CoSnSi2 (P2/c) by r2SCAN meta-GGA -> crystal density 5.80 g/cc, formation energy with respect to competing phases 69 meV per atom, atomization energy per atom 4.56 eV/atom, density of states at the Fermi energy 0.37 per eV per atom
(KrF$_{2}$)$_{2}$·HF (Cm) by r2SCAN+rVV10 -> crystal density 3.53 g/cc, formation energy with respect to competing phases 30 meV per atom, atomization energy per atom 1.35 eV/atom